Computed values

SnSrBaO4 [Cmc21, No. 36]; r²SCAN; mixing energy relative to Sr2SnO4 and Ba2SnO4 in the Cmce structure: 15.78 meV/atom